DFT results

(201)-oriented Sr4SeS3 surface (space group C2/m), outermost layer a half-occupied layer of Se, subsurface Sr | r2SCAN+rVV10 | Δz of surface Se (positive away from the slab center) 0.09 Å
Ag3MnSc3S8 (space group R-3m), (0001) surface, ending in half a plane of Ag over 4 S | r2SCAN meta-GGA | Δz of surface Ag (positive away from the slab center) -0.53 Å